With r2SCAN+rVV10, we obtain for Dy₂AsS (Pmmn, #59) (remark: 4f levels left out) a calculated bandgap energy of 0.0 eV. Calculations on a P-for-Sn substitution in Ca₆SnO₈ (Fm-3m, #225) with the study of a defect in HSE06 (with r2SCAN's lattice and size correction) yield a donor level below the CBM (HSE06) of 0.61 eV, a defect acceptor ionization energy E_A − E_V calculated with HSE06 of 4.34 eV and a distance of the deepest charge transition level from the closer band edge, calculated with HSE06 of 0.61 eV. Calculations on a (10-13)-oriented surface of Pr₂Ir₃Al (P6₃/mmc, #194) with DFT-PBEsol yield a surface formation energy of 1.7 J m-2. With DFT-r2SCAN, we obtain for Mn2Al (I4/mmm) a rigidity modulus of 76 GPa and a Young's modulus of 176 GPa.